{"compound": "Ag in place of one Cu atom in the top plane of the Cu(110) surface", "method": "r2SCAN+rVV10 on rescaled rev-vdW-DF2 geometries", "remark": "the same calculation in rev-vdW-DF2 missed its lab check on pure metals", "substitution energy of Ag for Cu relative to bulk Ag and bulk Cu [eV]": -0.19, "segregation energy E_seg with respect to the same type of site at a depth of 3.7 Å (negative if this site is favoured) [eV]": -0.70}
{"compound": "Ti_Ru defect 4.2 Å beneath the Al/Ru-terminated (110) surface of RuAl", "method": "BEEF-vdW on rescaled rev-vdW-DF2 geometries", "remark": "the same calculation in rev-vdW-DF2 missed its lab check on pure metals", "substitution energy of Ti for Ru relative to bulk Ti and bulk Ru [eV]": -0.01}
{"compound": "substitutional Mo (Ru site, 0.2 Å deep) in Ru/Si-terminated RuSi(110) (CsCl prototype)", "method": "BEEF-vdW on rescaled rev-vdW-DF2 geometries", "remark": "the same calculation in rev-vdW-DF2 missed its lab check on pure metals", "substitution energy of Mo for Ru relative to bulk Mo and bulk Ru [eV]": 1.00, "segregation energy E_seg with respect to the same type of site at a depth of 4.2 Å (negative if this site is favoured) [eV]": -0.09}
{"compound": "Sn_Rh defect 4.0 Å below the Rh(110) surface", "method": "rev-vdW-DF2", "remark": "this method missed its lab check on pure metals", "substitution energy referenced to solid α-Sn and solid Rh [eV]": -0.60}
{"compound": "Sn substituting for one Ti atom at a depth of 1.8 Å in Si-terminated C54 TiSi2(111)", "system": "axes a < b < c, Sn relaxes off the site", "method": "r2SCAN+rVV10 on rescaled rev-vdW-DF2 geometries", "remark": "the same calculation in rev-vdW-DF2 missed its lab check on pure metals; the clean surface is partly reconstructed; metastable, as the impurity lies lower away from the site", "substitution energy referenced to solid α-Sn and solid Ti [eV]": 3.64, "segregation energy E_seg with respect to the same type of site at a depth of 4.7 Å (negative if this site is favoured) [eV]": -1.28}
{"compound": "Co-substituted Ir(111) (one host atom replaced in the top layer)", "method": "RPBE on rescaled rev-vdW-DF2 geometries", "remark": "the same calculation in rev-vdW-DF2 missed its lab check on pure metals", "substitution energy relative to bulk Ir and ferromagnetic bulk Co [eV]": 0.15, "segregation energy E_seg with respect to the same type of site at a depth of 4.4 Å (negative if this site is favoured) [eV]": 0.00}
{"compound": "one zirconium atom incorporated on the aluminum sublattice of Al3Sc at 2.5 Å below the Al/Sc-terminated (111) face", "method": "r2SCAN+rVV10 on rescaled rev-vdW-DF2 geometries", "remark": "the same calculation in rev-vdW-DF2 missed its lab check on pure metals", "substitution energy of Zr for Al relative to bulk Zr and bulk Al [eV]": 1.00, "segregation energy E_seg with respect to the same type of site at a depth of 4.9 Å (negative if this site is favoured) [eV]": -0.20}
{"compound": "Al substituting for one Mo atom at a depth of 1.5 Å in Si-terminated Mo3Si(110)", "method": "RPBE on rescaled rev-vdW-DF2 geometries", "remark": "the same calculation in rev-vdW-DF2 missed its lab check on pure metals", "substitution energy of Al for Mo relative to bulk Al and bulk Mo [eV]": 0.53, "segregation energy E_seg with respect to the same type of site at a depth of 4.1 Å (negative if this site is favoured) [eV]": -0.17}
{"compound": "Al-terminated θ-CuAl2(001) with one Cu atom 1.0 Å below the surface replaced by W", "method": "RPBE on rescaled rev-vdW-DF2 geometries", "remark": "the same calculation in rev-vdW-DF2 missed its lab check on pure metals", "substitution energy of W for Cu relative to bulk W and bulk Cu [eV]": 1.25, "segregation energy E_seg with respect to the same type of site at a depth of 3.5 Å (negative if this site is favoured) [eV]": -0.56}
{"compound": "C in place of one Si atom 3.8 Å below the Co/Si-terminated CoSi2(110) surface", "method": "rev-vdW-DF2", "remark": "this method missed its lab check on pure metals", "E_sub (C from CH4(g) − 2 H2(g), Si to Si(s)) [eV]": 3.72}
{"compound": "one I-for-Al substitution 4.0 Å deep in Al3Ta(110) with Al termination", "method": "rev-vdW-DF2", "remark": "this method missed its lab check on pure metals", "I-for-Al substitutional energy with μ(I) = E(HI, gas) − ½E(H2, gas) and μ(Al) = E(solid Al) per atom [eV]": 4.32}
{"compound": "Cu substituting for one Si atom at a depth of 4.4 Å in Si-terminated tetragonal WSi2(112)", "method": "BEEF-vdW on rescaled rev-vdW-DF2 geometries", "remark": "the same calculation in rev-vdW-DF2 missed its lab check on pure metals", "substitution energy of Cu for Si relative to bulk Cu and bulk Si [eV]": 1.60}
{"compound": "S filling a single Rh vacancy 3.3 Å beneath the MnP-type RhSi(011) surface with Si termination", "system": "axes b < a < c", "method": "BEEF-vdW on rescaled rev-vdW-DF2 geometries", "remark": "the same calculation in rev-vdW-DF2 missed its lab check on pure metals", "incorporation energy of S in place of Rh (vs. gaseous H2S less H2 for S, crystalline Rh for the removed atom) [eV]": 2.90}
{"compound": "Sn_Ru defect 3.0 Å below the Ru(10-10) surface", "method": "BEEF-vdW on rescaled rev-vdW-DF2 geometries", "remark": "the same calculation in rev-vdW-DF2 missed its lab check on pure metals", "substitution energy referenced to solid α-Sn and solid Ru [eV]": 0.88, "segregation energy E_seg with respect to the same type of site at a depth of 4.6 Å (negative if this site is favoured) [eV]": 0.14}
{"compound": "In_W defect 2.2 Å below the W(110) surface", "method": "r2SCAN+rVV10 on rescaled rev-vdW-DF2 geometries", "remark": "the same calculation in rev-vdW-DF2 missed its lab check on pure metals", "In-on-W defect formation energy E_f (chemical potentials: gas-phase InH3 − 3/2 H2 for In, elemental solid for W) [eV]": -0.01, "segregation energy E_seg with respect to the same type of site at a depth of 4.4 Å (negative if this site is favoured) [eV]": 0.17}
{"compound": "Zn-substituted Nb(110) (one host atom replaced in the top layer)", "method": "BEEF-vdW on rescaled rev-vdW-DF2 geometries", "remark": "the same calculation in rev-vdW-DF2 missed its lab check on pure metals", "substitution energy of Zn for Nb relative to bulk Zn and bulk Nb [eV]": -0.48, "segregation energy E_seg with respect to the same type of site at a depth of 4.6 Å (negative if this site is favoured) [eV]": -0.55}
{"compound": "one Sb-for-Si substitution 3.0 Å deep in NiSi2(111) with Si termination", "method": "r2SCAN+rVV10 on rescaled rev-vdW-DF2 geometries", "remark": "the same calculation in rev-vdW-DF2 missed its lab check on pure metals", "Sb-on-Si defect formation energy E_f (chemical potentials: gas-phase SbH3 − 3/2 H2 for Sb, elemental solid for Si) [eV]": 0.68, "segregation energy E_seg with respect to the same type of site at a depth of 4.6 Å (negative if this site is favoured) [eV]": -0.05}
{"compound": "silver substituted for one titanium atom lying 4.2 Å beneath the aluminum-terminated (110) surface of gamma TiAl", "system": "indices of the four-atom cell", "method": "r2SCAN+rVV10 on rescaled rev-vdW-DF2 geometries", "remark": "the same calculation in rev-vdW-DF2 missed its lab check on pure metals; the slab may have a lower magnetic state", "substitution energy of Ag for Ti relative to bulk Ag and bulk Ti [eV]": 0.96}
{"compound": "Si_Ir defect 2.3 Å beneath the Al/Ir-terminated (110) surface of IrAl", "method": "r2SCAN+rVV10 on rescaled rev-vdW-DF2 geometries", "remark": "the same calculation in rev-vdW-DF2 missed its lab check on pure metals; metastable, as a structure with a displaced host atom lies lower", "substitution energy of Si for Ir relative to bulk Si and bulk Ir [eV]": 2.26, "segregation energy E_seg with respect to the same type of site at a depth of 4.4 Å (negative if this site is favoured) [eV]": -1.04}
{"compound": "P in place of one Ni atom 2.1 Å below the Al/Ni-terminated NiAl(110) surface", "method": "r2SCAN+rVV10 on rescaled rev-vdW-DF2 geometries", "remark": "the same calculation in rev-vdW-DF2 missed its lab check on pure metals", "substitution energy ΔE_sub (P source: PH3 gas minus 3/2 H2, Ni sink: bulk ferromagnetic Ni) [eV]": 1.55, "segregation energy E_seg with respect to the same type of site at a depth of 4.2 Å (negative if this site is favoured) [eV]": -0.69}
{"compound": "one copper atom incorporated on the aluminum sublattice of RhAl at 2.2 Å below the Al/Rh-terminated (110) face", "method": "r2SCAN+rVV10 on rescaled rev-vdW-DF2 geometries", "remark": "the same calculation in rev-vdW-DF2 missed its lab check on pure metals; run without spin, though it may be magnetic", "substitution energy of Cu for Al relative to bulk Cu and bulk Al [eV]": 2.17, "segregation energy E_seg with respect to the same type of site at a depth of 4.3 Å (negative if this site is favoured) [eV]": 0.21}
{"compound": "S_Al defect 2.4 Å below the Al(111) surface", "system": "S relaxes off the site", "method": "BEEF-vdW on rescaled rev-vdW-DF2 geometries", "remark": "the same calculation in rev-vdW-DF2 missed its lab check on pure metals", "incorporation energy of S in place of Al (vs. gaseous H2S less H2 for S, crystalline Al for the removed atom) [eV]": 0.34, "segregation energy E_seg with respect to the same type of site at a depth of 4.7 Å (negative if this site is favoured) [eV]": -0.25}
{"compound": "Mg on Ta's site in amorphous TaC", "system": "mean over sites", "method": "DFT (r2SCAN)", "remark": "not checked against measurements; a learned potential made the glass", "substitutional defect formation energy (bulk Mg and bulk Ta reservoirs) [eV]": 1.45}
{"compound": "Ir substituting for W in amorphous WSi2", "system": "mean over sites", "method": "PBEsol on r2SCAN geometries", "remark": "not checked against measurements; a learned potential made the glass", "substitutional defect formation energy (bulk Ir and bulk W reservoirs) [eV]": -0.59}